Simulation summary

At the DFT-r2SCAN level, an H atom (neighbours Ga at 1.55 Å (which has 4 O); nearest O at 2.55 and 2.63 Å) at interstitial H (charge -1; as H on metal; nearest metals Ga at 1.6 Å, In at 2.6 Å, Zn at 2.7 Å, In at 3.4 Å and Ga at 3.6 Å) in a-InGaZnO₄ at a low density of 4.75 g/cm³ (remark: such values missed their lab check, which had only other elements; a learned potential made the glass; usually not the lowest form at this charge) shows a quadrupole coupling C_Q of ²H of 0.070 MHz and a field-gradient asymmetry η of 0.10.